Simulation summary

NaNbO3 (R-3c); B3LYP; calculated band-gap energy 3.7 eV; vs experimental value: NaNbO3 (orthorhombic perovskite, Pbcm): band gap = 3.45 eV
Al3AgSb2Te2 (P-4m2, #115); G0W0 with spin-orbit coupling; calculated band-gap energy 1.6 eV
UEr4C4 (I4/m, #87); r²SCAN; enthalpy of formation -0.5 eV per atom
TiZrCa2Si2O10 (P-1, #2), (110) surface plane; r²SCAN; valence band maximum below the vacuum level 6.8 eV